Computed values

Formula & Space group & Theory & Result \\
\hline
CsCaMgCl5 & C2/c & r2SCAN+rVV10 & centre of the filled Cs p states -5.45 eV; height of the Cl p band's lower edge above the Cs p band's upper edge 3.10 eV \\
orthorhombic I₂InTl & Pmma & hybrid DFT (HSE06) & calculated least direct gap 1.91 eV \\
antiperovskite InMn₃N & Pm3̄m & DFT (r2SCAN) & volume 14 Å³ per atom \\
LiBaBi & P213 & DFT (r2SCAN) & density 5.35 g/cm³; cohesive energy 2.89 eV/atom \\